DFT results

an O vacancy with added H near the interface of HfO2/SiO2 on Si(001) (model 2), 0.8 Å into the amorphous SiO2 from interface 1, the upper (001) face of Si against SiO2
functional: r2SCAN
remark: one site in one model; not checked against measurements
hydrogen binding energy relative to the interstitial 2.7 Å inside amorphous SiO<sub>2</sub>, with the Fermi level at the silicon valence band maximum (positive if bound): -1.00 eV